formula & case & functional & result \\
\hline
gaseous OsO2 & name: osmium dioxide & ωB97X-D3(BJ) & central atom–ligand distance d(Os–O) 1.681 Å; O–Os–O angle 134 degrees \\
gaseous OsOF2⁻ & doublet, anion of: difluorooxoosmium & ωB97X-D3(BJ) & Os–O distance 1.680 Å; central atom–ligand distance d(Os–F) 1.938 Å; F–Os–F angle 81 degrees; angle subtended at Os by F and O 140 degrees \\
gaseous OsOF & name: fluorooxoosmium & ωB97X-D3(BJ) & Os–O distance 1.640 Å; Os–F distance 1.847 Å; angle subtended at Os by F and O 180 degrees \\
gaseous OsO2Cl⁻ & singlet, anion of: chlorodioxoosmium & ωB97X-D3(BJ) & central atom–ligand distance d(Os–O) 1.699 Å; Os–Cl distance 2.296 Å; angle subtended at Os by Cl and O 113 degrees; O–Os–O angle 135 degrees \\
gaseous OsOCl2⁺ & doublet, cation of: dichlorooxoosmium & ωB97X-D3(BJ) & Os–O distance 1.618 Å; central atom–ligand distance d(Os–Cl) 2.130 Å; Cl–Os–Cl angle 118 degrees; angle subtended at Os by Cl and O 121 degrees \\
gaseous OsOF3⁻ & singlet, anion of: trifluorooxoosmium & ωB97X-D3(BJ) & Os–O distance 1.655 Å; smallest osmium–fluorine internuclear separation (central atom to ligand) 1.889 Å; largest Os–F separation between centre and ligand 1.953 Å; min ∠F-Os-F 83 degrees; maximum F–Os–F valence angle 166 degrees; minimum F-Os-O angle 97 degrees \\